Simulation summary

## Sr2TiRuO6 (space group P4/mmm), +3% shear strain between [100] and [001]
LDA results
magnetic moment: 0.00 μB per atom

## Li8Te3O (space group Pm-3m)
r²SCAN results
volume per atom: 18.6 Å3/atom

## Sn6C5 (space group C2/m), sheared by +4.5% between the [010] and [001] axes
PBE+D3 results
calculated E_gap: 0.00 eV

## WMoSe2Te2, sheet
HSEsol results
ionization potential (IP): 5.34 eV

## GaAlO3 (space group R3)
MACE-MPA-0+D3(BJ) (machine-learned potential) results
E_form: -2.66 eV per atom

## bismuth(III) telluride, nanosheet, +1% in-plane biaxial strain
PBE+D3(BJ) results
remark: without LO-TO splitting
highest Γ-point phonon frequency: 148 1/cm

## Nb2Zr2SrBa3O12 (space group I4mm), +0.5% [001] uniaxial strain
PET-OMAD-S (machine-learned potential) results
E_strain: 0.305 meV/atom
applied uniaxial stress (σ > 0 for tension): 1.400 GPa

## HfTi2BaO6 (space group R32)
PBE results
electronic DOS in a window of about ±0.2 eV centered on the Fermi energy: 0.365 states/eV per atom
spin polarization near E_F: 60.10 %
highest spin magnetic moment among all atomic sites: 0.706 μ_B